Calculated properties

compound & space group & functional & remark & n-type doping limit (E$_{CBM}$ − E$_{F}$) [eV] \\
\hline
rhombohedral CsRbPtH$_{2}$ & No. 160 & r2SCAN+rVV10 with HSE06 band edges & only lower bounds & -0.26 \\